Calculated properties

compound  space group  functional  B0 [GPa]
tetragonal LaTa₇N₂  P4/mmm, No. 123  r²SCAN  170
tetragonal Gd₂Pt₃AuGe₄  P-4m2, No. 115  r²SCAN  136
monoclinic Ti₂ClF₅  C2/m, No. 12  r2SCAN+rVV10  31
delafossite EuCuO₂  -  r²SCAN  107
PrOsSi3  I4mm  PBE  122
tetragonal Sc₄Ru₇Si₂As₄  I4/mmm, No. 139  r²SCAN  185
orthorhombic CoGe₂  Cmce, No. 64  r²SCAN  145
Al2Zr2O5S2  I4/mmm  PBE  161
orthorhombic YAlB₄  Cmmm, No. 65  r²SCAN  182
tetragonal CsMnAs  P4/nmm, No. 129  r²SCAN  18
cubic GdLuAu₂  Fm-3m, No. 225  r²SCAN  98
Ca3PbN  Pm-3m  r²SCAN  56
Cs2KLaF6  Fm-3m  r²SCAN  31
orthorhombic VPdBe  Pnma, No. 62  r²SCAN  175
hexagonal KCuSe  P6₃/mmc, No. 194  r2SCAN+rVV10  43
Na3BSe3  P63/m  r²SCAN  18